Computed values

LiTiIrSi [F-43m], temperature: 300
functional: r2SCAN
lattice contribution to the c-axis thermal conductivity at 300 K from Boltzmann transport theory at the r2SCAN level: 20.37 W/mK

hexagonal GaTe [P6₃/mmc], carriers: electrons
functional: PBEsol, with the gap widened to HSE06's
electronic part of the relative permittivity after widening the bandgap to that of HSE06: 8.5
static permittivity εs (HSE06-corrected band gap): 10.3

SrTe3O8 [P42/m], gap: G0W0
functional: the Bethe-Salpeter equation (on r²SCAN's bands)
Eb^BSE (lowest singlet exciton): 0.435 eV
energy of the first bright exciton relative to the lowest singlet exciton: 195 meV
energy spacing from the lowest singlet exciton (S1) to the first nondark one: 195 meV
first bright exciton's total oscillator strength: 2.70 per nm³
oscillator strength f of the lowest-energy bright exciton, maximized over light polarization: 8.1 per nm³
singlet–triplet exchange splitting of the lowest exciton: 155.9 meV

Ta2Ni2InGa [P-4m2], temperature: 300
functional: HSE06
c-axis lattice thermal conductivity at 300 K from the Boltzmann transport equation with HSE06: 12.16 W/mK

GeO2 [Pa-3], (111) surface
functional: r2SCAN
surface energy γ: 0.8 J m-2

TlAcO₃ (thallium actinium oxide) [P2₁/m], (110)-oriented surface
functional: r2SCAN
surface energy γ: 0.5 J m-2

Hf₂ReB₂ (hafnium rhenium boride) [P4/mbm]
functional: r²SCAN, from the Fermi surface
mean plasma frequency: 3.97 eV

Cs₂BiSb (cesium bismuth antimonide) [P2₁]
functional: r²SCAN+rVV10
enthalpy of formation: -0.6 eV atom⁻¹

intermetallic MgRhIn [P6̄2m]
functional: phonons alone in r²SCAN, at 300 K
conduction-electron mean free path at 300 K calculated with r2SCAN plus any correction for spin-orbit interaction: 10.9 nm
ρph(300 K) from r2SCAN with any SOC correction: 12.66 μΩ cm

TiO2(B) [C2/m], temperature: 300
functional: r2SCAN
lattice contribution to the c-axis thermal conductivity at 300 K from Boltzmann transport theory at the r2SCAN level: 7.30 W/mK
experiment: TiO2 (phase not stated): thermal conductivity = 13 W/(m K) (along c, 273 K)

Ca₉Sn₃Si₄O₁₆I₈ [P1]
functional: HSE06
computed energy gap including spin-orbit interaction: 3.59 eV

MgZn₃Se₄ (magnesium zinc selenide) [I4̄2m]
functional: PBEsol, with HSE06's band energies
percentage of n-type resistivity due to acoustic-phonon scattering, rounded to the nearest 5%: 0.00 %
electron momentum relaxation time: 56 fs
electron mobility μe along the most favorable axis, from full electron–phonon matrix elements: 610 cm2/V·s
magnitude of the Seebeck coefficient at an electron concentration of 10¹⁸ cm⁻³ in that model: 220 uV/K
DOS effective mass m*d of electrons with HSE06 band energies: 0.15 m0
electron mobility perpendicular to the c axis in a tetragonal, trigonal or hexagonal crystal: 610 cm2/V·s

intermetallic RuGa₃ [P4₂/mnm]
functional: HSE06
computed minimum direct energy gap: 1.23 eV

TaOBr2 [C2/m]
functional: r²SCAN+rVV10
largest principal value of the lattice thermal conductivity tensor at 300 K from r²SCAN with van der Waals interactions: 15.5 W/mK

IrP₂ (iridium phosphide) [P2₁/c], wavelength: 630, thickness: 600, diameter: 10, bias: 0.5, gap: HSE06, bands: semilocal
functional: a photodiode's simulation (drift-diffusion, with HSE06's gap and AMSET on r²SCAN's bands)
QE (λ = 630 nm): 0.00 %

LiAlSiS₄ [I4̄]
functional: r2SCAN
enthalpy of formation: -1.2 eV atom⁻¹

CdBi4 [P21/c]
functional: r2SCAN
magnetization M: 0.0 μB/atom

Sr₃LaP₃ (strontium lanthanum phosphide) [R3c]
functional: r²SCAN+rVV10
remark: without LO-TO splitting
top zone-centre optical mode: 276 cm⁻¹

KTl2Pt2Ir3Te10 [C2/m]
functional: r2SCAN
computed bandgap energy: 0.2 eV

zeta-Mn₂N
functional: r2SCAN
α_sol (flat surface): 50 %
daylight transmittance at a film thickness of 10 nm: 31 %
plasmonic quality factor −ε1/ε2 at 633 nm: 0.00
reflectivity at 633 nm: 46 %
average interband ε2 from 800 to 2500 nm: 30.8
volume-normalized absorption cross-section of a small spherical particle in water, averaged over λ = 700–1350 nm: 6.4 μm² per μm³

TaS₃ (tantalum sulfide) [Pnma]
functional: r²SCAN, from the optical spectrum
free-carrier plasma frequency ωp: 5.20 eV

V₇SbO₂₀ [P1]
functional: r2SCAN
high-frequency dielectric constant: 5.68

Cs₂NaGaOS₂ [P2₁/c]
functional: r2SCAN
volume: 28 Å³ per atom

SiO₂ [R32]
functional: r2SCAN
magnetization M: 0.0 μB/atom

δ-HfN, spin-orbit: if heavy
functional: the Boltzmann equation for a metal (r²SCAN, scaled by Ziman's formula, with PBEsol's spin-orbit correction)
phonon-limited resistivity at 77 K from the Ziman formula (r2SCAN, including any spin-orbit correction): 2.36 μΩ cm

Ba₃C₆F₅ [P3m1]
functional: r2SCAN
enthalpy of formation: -2.2 eV atom⁻¹

Na₂N₂O₃ [P1̄]
functional: r²SCAN+rVV10
bulk elastic modulus: 44 GPa

BiCuOSe [P4/nmm], temperature: 600, bands: hse06, carriers: holes, doping: 19
functional: strained cells' stresses (r²SCAN+rVV10)
longitudinal elastic stiffness given to AMSET: 140 GPa

NaAlSb4 [Pnma]
functional: HSE06
computed bandgap energy: 0.6 eV

TaVC₂ (tantalum vanadium carbide) [R3̄m]
functional: r2SCAN
bulk elastic modulus: 291 GPa

LiNb6Ir [Pm-3], (111) surface
functional: r2SCAN
surface energy γ: 2.2 J m-2

intermetallic ZrReCo [Imma]
functional: a learned potential, Reuss's bound at 300 K, on a structure that the potential relaxed and DFT didn't
Reuss-averaged bulk modulus BR at 300 K (ML potential): 196.5 GPa